Relaxed structures from a DFT study of interstitial Mn at the perfect 60° dislocation in Si (Fd-3m)

They can include metastable forms and reference structures, such as a clean host or a free molecule. Learned potentials proposed many of the starting structures, and made any amorphous part.

The defect in the dipole's cell (MnSi576, net moment 3 μB), relaxed in r2SCAN:
577
Lattice="18.2425 -18.9558 -1.0481 21.6862 18.9558 0.6063 0 0 15.3992" pbc="T T T"
Si 23.81 -0.401 -0.185
Si 25.952 0.447 -0.182
Si 17.612 -2.76 -0.063
Si 19.84 -16.198 0.009
Si 22.118 -15.399 0.021
Si 20.038 -6.72 0.049
Si 22.247 -5.924 0.047
Si 15.465 -3.598 0.005
Si 22.072 -3.561 -0.035
Si 24.273 -2.739 -0.011
Si 15.538 -15.406 0.066
Si 15.661 -13.064 0.135
Si 22.277 -13.033 0.07
Si 24.546 -12.274 0.11
Si 17.862 -12.239 0.087
Si 17.893 -9.883 0.105
Si 24.581 -9.884 0.106
Si 20.101 -9.081 0.08
Si 13.493 -6.836 0.144
Si 26.804 -6.675 0.118
Si 15.633 -5.95 0.085
Si 28.839 -3.386 0.088
Si 11.29 -3.182 0.141
Si 13.539 -9.154 0.174
Si 26.831 -9.09 0.165
Si 29.045 -5.799 0.17
Si 11.34 -9.885 0.342
Si 10.886 -0.933 0.329
Si 31.839 -2.527 0.396
Si 9.121 -6.145 0.481
Si 38.817 -0.425 0.514
Si 32.404 -0.244 0.472
Si 34.637 0.468 0.517
Si 6.906 -6.787 0.603
Si 9.135 -3.858 0.587
Si 35.014 2.783 0.735
Si 4.983 -2.744 0.754
Si 30.801 3.839 0.911
Si 33.032 6.764 0.881
Si 5.432 -0.408 0.967
Si 7.706 0.313 1.035
Si 1.158 0.418 0.973
Si 30.815 6.126 1.003
Si 8.401 2.622 1.132
Si 28.595 9.861 1.139
Si 29.083 0.87 1.172
Si 28.654 3.126 1.335
Si 10.839 3.292 1.34
Si 10.839 5.747 1.294
Si 26.445 6.797 1.326
Si 13.083 9.064 1.314
Si 26.399 9.12 1.301
Si 24.296 13.067 1.348
Si 17.673 5.914 1.432
Si 24.295 5.934 1.393
Si 13.09 6.638 1.358
Si 19.884 6.71 1.431
Si 19.832 9.073 1.401
Si 15.338 9.863 1.374
Si 22.044 9.877 1.375
Si 22.09 12.237 1.395
Si 15.391 12.257 1.375
Si 17.663 13.021 1.413
Si 24.452 15.42 1.417
Si 15.617 2.727 1.494
Si 22.305 2.748 1.54
Si 17.825 3.548 1.514
Si 24.457 3.582 1.475
Si 17.847 15.387 1.469
Si 20.126 16.192 1.478
Si 13.967 -0.457 1.673
Si 20.528 -0.411 1.725
Si 16.105 0.39 1.661
Si 22.706 0.407 1.734
Si 27.18 -0.294 1.758
Si 18.781 -15.394 1.948
Si 18.737 -3.567 1.879
Si 14.365 -2.808 1.925
Si 20.918 -2.759 1.87
Si 16.551 -16.234 1.974
Si 18.941 -13.035 2.003
Si 21.176 -12.234 1.997
Si 21.217 -9.868 2.006
Si 16.795 -9.096 2.036
Si 23.452 -9.081 2.022
Si 16.73 -6.744 2.011
Si 23.404 -6.702 1.984
Si 18.912 -5.927 1.966
Si 25.636 -5.888 2.023
Si 12.355 -3.909 2.045
Si 25.495 -3.505 1.951
Si 27.718 -2.614 2.009
Si 14.589 -12.261 2.069
Si 14.612 -9.925 2.096
Si 27.968 -9.92 2.109
Si 30.212 -6.611 2.131
Si 12.429 -6.192 2.122
Si 32.509 -5.884 2.242
Si 10.235 -9.166 2.305
Si 32.695 -3.505 2.347
Si 31.224 0.706 2.27
Si 10.224 -6.865 2.366
Si 35.023 -2.756 2.365
Si 8.116 -2.951 2.547
Si 35.545 -0.426 2.45
Si 37.804 0.385 2.463
Si 5.859 -5.964 2.551
Si 5.929 -3.636 2.648
Si 33.983 3.618 2.677
Si 10.839 -0.9 2.773
Si 31.777 2.937 2.769
Si 34.067 5.947 2.779
Si 2.197 -0.397 2.899
Si 4.48 0.41 2.937
Si 8.562 -0.668 2.956
Si 4.962 2.745 2.994
Si 29.719 6.824 2.978
Si 29.696 9.127 3.036
Si 7.303 3.468 3.059
Si 7.421 5.859 3.092
Si 27.556 6.033 3.235
Si 9.707 6.601 3.196
Si 11.954 9.908 3.216
Si 25.309 9.926 3.221
Si 12.145 2.626 3.321
Si 14.282 5.88 3.305
Si 16.516 6.694 3.344
Si 23.189 6.727 3.317
Si 16.477 9.073 3.309
Si 23.134 9.081 3.293
Si 18.716 9.86 3.325
Si 18.769 12.227 3.336
Si 25.339 12.256 3.256
Si 21.009 13.029 3.331
Si 25.557 2.795 3.417
Si 14.39 3.497 3.383
Si 21.171 3.559 3.446
Si 27.652 3.705 3.363
Si 21.004 5.917 3.361
Si 21.192 15.389 3.392
Si 23.431 16.222 3.372
Si 12.681 0.306 3.5
Si 18.988 2.751 3.46
Si 17.213 -0.421 3.629
Si 19.376 0.404 3.622
Si 23.916 -0.39 3.68
Si 26.086 0.488 3.686
Si 22.083 -3.554 3.817
Si 17.621 -2.765 3.795
Si 24.292 -2.739 3.843
Si 19.843 -16.194 3.862
Si 15.491 -15.43 3.904
Si 22.118 -15.388 3.872
Si 22.28 -13.024 3.92
Si 17.851 -12.249 3.936
Si 20.099 -9.083 3.929
Si 20.04 -6.719 3.896
Si 15.633 -5.956 3.941
Si 22.251 -5.921 3.896
Si 15.476 -3.601 3.851
Si 11.212 -3 3.854
Si 15.643 -13.077 3.974
Si 24.549 -12.262 3.958
Si 17.889 -9.89 3.955
Si 24.591 -9.871 3.955
Si 26.844 -9.073 4.014
Si 13.506 -6.874 4.049
Si 26.829 -6.649 3.968
Si 29.079 -5.761 4.03
Si 29.073 -3.315 3.969
Si 13.543 -9.184 4.054
Si 11.338 -9.905 4.198
Si 31.504 -2.633 4.206
Si 32.095 -0.306 4.216
Si 9.13 -6.098 4.318
Si 34.435 0.412 4.33
Si 6.917 -6.759 4.444
Si 9.127 -3.799 4.41
Si 38.831 -0.432 4.374
Si 5.008 -2.747 4.622
Si 34.95 2.736 4.566
Si 33.022 6.742 4.739
Si 1.148 0.424 4.821
Si 30.814 3.781 4.773
Si 5.535 -0.421 4.859
Si 30.808 6.08 4.864
Si 7.878 0.291 4.974
Si 8.434 2.628 4.993
Si 28.598 9.887 4.984
Si 10.846 5.751 5.149
Si 26.428 6.848 5.126
Si 26.394 9.16 5.124
Si 10.854 3.3 5.199
Si 24.296 5.943 5.237
Si 13.093 6.641 5.209
Si 13.082 9.067 5.163
Si 15.338 9.862 5.226
Si 22.045 9.878 5.226
Si 22.091 12.238 5.248
Si 15.386 12.254 5.226
Si 24.303 13.06 5.209
Si 15.606 2.728 5.341
Si 28.728 2.975 5.319
Si 24.446 3.589 5.327
Si 17.669 5.912 5.284
Si 19.883 6.708 5.283
Si 19.832 9.072 5.252
Si 17.661 13.016 5.263
Si 17.856 15.379 5.327
Si 24.467 15.417 5.283
Si 20.128 16.187 5.331
Si 22.298 2.755 5.383
Si 17.821 3.544 5.364
Si 13.834 -0.501 5.495
Si 16 0.38 5.495
Si 22.706 0.413 5.548
Si 20.542 -0.411 5.555
Si 18.744 -3.57 5.733
Si 20.924 -2.759 5.719
Si 27.247 -0.318 5.677
Si 16.53 -16.234 5.814
Si 18.768 -15.398 5.795
Si 21.173 -12.236 5.847
Si 23.408 -6.702 5.834
Si 18.92 -5.928 5.817
Si 12.28 -3.74 5.808
Si 25.528 -3.507 5.79
Si 14.364 -2.81 5.761
Si 27.778 -2.638 5.85
Si 18.936 -13.039 5.852
Si 14.603 -12.278 5.924
Si 21.216 -9.869 5.855
Si 16.8 -9.095 5.887
Si 23.453 -9.081 5.872
Si 16.738 -6.741 5.862
Si 12.38 -6.065 5.937
Si 25.642 -5.888 5.872
Si 14.629 -9.952 5.955
Si 27.972 -9.913 5.959
Si 30.223 -6.61 5.983
Si 10.238 -9.146 6.146
Si 32.51 -5.87 6.092
Si 32.641 -3.482 6.136
Si 10.214 -6.844 6.205
Si 34.988 -2.755 6.192
Si 31.384 0.652 6.226
Si 35.485 -0.423 6.251
Si 37.768 0.386 6.289
Si 5.877 -5.96 6.408
Si 8.18 -2.951 6.42
Si 29.102 0.873 6.399
Si 5.977 -3.629 6.511
Si 34.017 3.62 6.536
Si 31.829 2.933 6.636
Si 34.082 5.946 6.631
Si 2.179 -0.393 6.731
Si 4.441 0.422 6.747
Si 4.962 2.752 6.836
Si 29.711 6.844 6.815
Si 8.766 -0.726 6.913
Si 7.304 3.485 6.9
Si 7.422 5.871 6.937
Si 29.7 9.145 6.876
Si 9.708 6.61 7.045
Si 27.58 3.886 7.126
Si 27.506 6.168 7.055
Si 23.139 9.084 7.144
Si 11.957 9.911 7.069
Si 25.326 9.904 7.084
Si 25.358 12.243 7.114
Si 12.148 2.595 7.179
Si 14.387 3.487 7.236
Si 14.278 5.873 7.157
Si 21.012 5.917 7.212
Si 16.511 6.69 7.196
Si 23.197 6.731 7.166
Si 16.473 9.07 7.161
Si 18.712 9.857 7.176
Si 18.763 12.224 7.188
Si 21.002 13.025 7.182
Si 21.182 15.384 7.245
Si 23.416 16.226 7.217
Si 18.989 2.751 7.31
Si 25.562 2.797 7.251
Si 21.174 3.557 7.297
Si 17.209 -0.416 7.442
Si 12.745 0.28 7.425
Si 19.385 0.404 7.449
Si 23.816 -0.399 7.514
Si 25.955 0.447 7.501
Si 17.605 -2.759 7.633
Si 19.84 -16.198 7.708
Si 22.12 -15.395 7.721
Si 20.04 -6.721 7.748
Si 22.251 -5.922 7.745
Si 15.46 -3.598 7.703
Si 22.092 -3.558 7.661
Si 24.302 -2.736 7.677
Si 15.504 -15.433 7.766
Si 15.648 -13.083 7.834
Si 22.282 -13.028 7.769
Si 24.552 -12.265 7.81
Si 17.852 -12.248 7.787
Si 17.89 -9.89 7.805
Si 24.593 -9.871 7.806
Si 20.1 -9.083 7.78
Si 13.492 -6.835 7.843
Si 26.836 -6.646 7.818
Si 15.632 -5.95 7.784
Si 29.088 -3.302 7.838
Si 11.29 -3.181 7.841
Si 13.539 -9.153 7.873
Si 26.847 -9.071 7.865
Si 29.087 -5.754 7.884
Si 11.34 -9.883 8.041
Si 10.887 -0.933 8.029
Si 31.53 -2.628 8.059
Si 32.248 -0.327 8.146
Si 9.121 -6.144 8.181
Si 38.811 -0.427 8.212
Si 34.524 0.397 8.216
Si 6.907 -6.787 8.304
Si 9.135 -3.857 8.287
Si 34.972 2.73 8.426
Si 4.988 -2.745 8.454
Si 30.805 3.837 8.594
Si 33.031 6.767 8.578
Si 5.437 -0.409 8.666
Si 7.709 0.313 8.735
Si 1.155 0.418 8.672
Si 30.816 6.123 8.7
Si 29.051 0.909 8.845
Si 8.404 2.622 8.831
Si 28.595 9.861 8.841
Si 28.648 3.157 9.029
Si 10.84 3.293 9.04
Si 10.84 5.747 8.994
Si 26.44 6.808 9.034
Si 13.082 9.065 9.014
Si 26.397 9.129 9.007
Si 24.297 13.064 9.047
Si 17.672 5.915 9.132
Si 24.293 5.938 9.092
Si 13.09 6.639 9.059
Si 19.884 6.71 9.13
Si 19.832 9.072 9.1
Si 15.336 9.865 9.077
Si 22.044 9.876 9.075
Si 22.09 12.234 9.094
Si 15.383 12.26 9.075
Si 17.657 13.02 9.115
Si 24.458 15.417 9.116
Si 15.616 2.728 9.193
Si 22.304 2.751 9.238
Si 17.824 3.549 9.213
Si 24.454 3.587 9.167
Si 17.826 15.386 9.166
Si 20.112 16.19 9.179
Si 13.967 -0.457 9.373
Si 20.525 -0.409 9.421
Si 27.178 -0.283 9.45
Si 16.105 0.39 9.36
Si 22.702 0.409 9.426
Si 18.777 -15.394 9.644
Si 18.731 -3.569 9.57
Si 25.525 -3.497 9.637
Si 14.364 -2.808 9.624
Si 20.909 -2.759 9.552
Si 16.545 -16.237 9.668
Si 18.941 -13.035 9.7
Si 21.176 -12.232 9.695
Si 21.219 -9.866 9.704
Si 16.793 -9.098 9.734
Si 23.455 -9.077 9.72
Si 16.728 -6.746 9.709
Si 23.41 -6.698 9.681
Si 18.91 -5.928 9.663
Si 25.644 -5.881 9.717
Si 12.354 -3.91 9.745
Si 27.766 -2.595 9.691
Si 14.585 -12.264 9.766
Si 14.61 -9.928 9.794
Si 27.97 -9.919 9.809
Si 30.218 -6.615 9.835
Si 12.428 -6.193 9.821
Si 10.234 -9.167 10.004
Si 32.506 -5.884 9.954
Si 32.637 -3.498 9.986
Si 31.178 0.708 9.961
Si 10.223 -6.866 10.066
Si 34.99 -2.756 10.057
Si 35.528 -0.432 10.132
Si 8.118 -2.951 10.248
Si 37.791 0.384 10.155
Si 5.859 -5.964 10.252
Si 5.931 -3.636 10.348
Si 33.977 3.611 10.367
Si 10.841 -0.9 10.475
Si 31.774 2.927 10.455
Si 34.064 5.941 10.472
Si 2.202 -0.396 10.594
Si 4.483 0.411 10.634
Si 8.563 -0.668 10.656
Si 4.964 2.747 10.692
Si 29.719 6.818 10.676
Si 29.696 9.123 10.737
Si 7.305 3.469 10.758
Si 7.423 5.86 10.791
Si 27.555 6.036 10.942
Si 9.708 6.602 10.896
Si 11.955 9.906 10.921
Si 25.307 9.929 10.926
Si 12.146 2.626 11.02
Si 14.282 5.879 11.004
Si 16.515 6.694 11.045
Si 23.188 6.727 11.017
Si 16.477 9.074 11.01
Si 23.133 9.081 10.994
Si 18.716 9.858 11.025
Si 18.768 12.225 11.034
Si 25.339 12.257 10.959
Si 21.008 13.027 11.029
Si 25.551 2.803 11.111
Si 14.391 3.496 11.083
Si 21.169 3.559 11.144
Si 27.651 3.704 11.063
Si 21.003 5.917 11.061
Si 21.198 15.386 11.081
Si 23.436 16.223 11.066
Si 12.682 0.306 11.201
Si 18.986 2.75 11.159
Si 17.211 -0.422 11.327
Si 19.374 0.403 11.319
Si 23.904 -0.386 11.375
Si 26.071 0.497 11.368
Si 15.475 -3.603 11.549
Si 22.059 -3.558 11.495
Si 17.62 -2.766 11.491
Si 24.259 -2.739 11.502
Si 19.845 -16.193 11.556
Si 15.497 -15.424 11.601
Si 22.119 -15.387 11.568
Si 22.281 -13.024 11.617
Si 17.852 -12.247 11.634
Si 20.098 -9.084 11.626
Si 20.036 -6.721 11.592
Si 15.631 -5.958 11.64
Si 22.245 -5.923 11.588
Si 11.213 -3.001 11.555
Si 15.645 -13.073 11.671
Si 24.55 -12.262 11.656
Si 17.888 -9.889 11.652
Si 24.59 -9.871 11.653
Si 26.844 -9.075 11.713
Si 13.504 -6.878 11.748
Si 26.824 -6.651 11.665
Si 29.076 -5.766 11.735
Si 29.026 -3.315 11.69
Si 13.54 -9.189 11.752
Si 11.333 -9.913 11.896
Si 31.537 -2.617 11.922
Si 32.113 -0.277 11.9
Si 9.13 -6.099 12.018
Si 34.457 0.427 12.025
Si 6.917 -6.76 12.145
Si 9.128 -3.799 12.112
Si 38.837 -0.432 12.058
Si 5.008 -2.745 12.321
Si 34.956 2.747 12.259
Si 33.017 6.731 12.435
Si 1.152 0.425 12.511
Si 30.812 3.759 12.463
Si 5.535 -0.42 12.557
Si 30.801 6.066 12.564
Si 7.877 0.291 12.673
Si 8.435 2.628 12.692
Si 28.598 9.886 12.684
Si 10.846 5.75 12.848
Si 26.429 6.844 12.831
Si 26.394 9.158 12.828
Si 10.854 3.3 12.899
Si 24.295 5.943 12.938
Si 13.094 6.638 12.909
Si 13.084 9.063 12.864
Si 15.338 9.863 12.928
Si 22.044 9.877 12.927
Si 22.092 12.237 12.946
Si 15.388 12.256 12.93
Si 24.302 13.063 12.909
Si 15.606 2.727 13.041
Si 28.735 2.929 13.007
Si 24.443 3.589 13.026
Si 17.669 5.91 12.983
Si 19.883 6.707 12.983
Si 19.832 9.071 12.952
Si 17.664 13.015 12.963
Si 17.871 15.377 12.997
Si 24.467 15.419 12.98
Si 20.138 16.186 13.014
Si 22.295 2.756 13.083
Si 17.821 3.542 13.064
Si 13.835 -0.503 13.195
Si 16.001 0.378 13.196
Si 22.701 0.413 13.248
Si 20.538 -0.412 13.255
Si 18.742 -3.571 13.43
Si 20.921 -2.759 13.412
Si 27.202 -0.325 13.368
Si 16.542 -16.226 13.508
Si 18.777 -15.396 13.491
Si 18.937 -13.037 13.55
Si 21.173 -12.238 13.545
Si 23.389 -6.714 13.53
Si 18.919 -5.929 13.515
Si 12.282 -3.742 13.508
Si 25.404 -3.539 13.459
Si 14.367 -2.812 13.462
Si 27.604 -2.67 13.502
Si 14.603 -12.278 13.622
Si 21.211 -9.873 13.553
Si 16.799 -9.096 13.585
Si 23.446 -9.091 13.569
Si 16.737 -6.742 13.56
Si 12.38 -6.068 13.637
Si 25.62 -5.91 13.566
Si 14.627 -9.952 13.654
Si 27.97 -9.914 13.658
Si 30.223 -6.609 13.682
Si 10.237 -9.152 13.845
Si 32.515 -5.863 13.799
Si 32.746 -3.475 13.827
Si 10.214 -6.847 13.904
Si 35.06 -2.739 13.873
Si 35.524 -0.404 13.939
Si 31.437 0.66 13.934
Si 37.797 0.394 13.978
Si 5.876 -5.959 14.107
Si 8.178 -2.951 14.12
Si 29.113 0.805 14.138
Si 5.974 -3.627 14.211
Mn 30.176 -1.849 14.152
Si 34.026 3.619 14.236
Si 31.825 2.961 14.346
Si 34.079 5.948 14.33
Si 2.176 -0.392 14.427
Si 4.44 0.423 14.445
Si 4.961 2.752 14.534
Si 29.711 6.837 14.515
Si 8.764 -0.726 14.614
Si 7.303 3.484 14.599
Si 7.421 5.87 14.636
Si 29.698 9.14 14.575
Si 27.514 6.138 14.748
Si 9.708 6.609 14.744
Si 27.592 3.844 14.823
Si 23.139 9.083 14.844
Si 11.959 9.909 14.768
Si 25.325 9.906 14.784
Si 25.357 12.245 14.814
Si 12.148 2.594 14.879
Si 14.387 3.485 14.936
Si 14.278 5.871 14.857
Si 21.011 5.916 14.913
Si 16.512 6.688 14.895
Si 23.197 6.73 14.868
Si 16.475 9.068 14.86
Si 18.713 9.856 14.876
Si 18.767 12.223 14.886
Si 21.004 13.026 14.88
Si 21.182 15.385 14.937
Si 23.415 16.228 14.913
Si 18.99 2.749 15.01
Si 25.555 2.792 14.951
Si 21.174 3.556 14.999
Si 17.21 -0.418 15.144
Si 12.745 0.279 15.124
Si 19.386 0.402 15.152
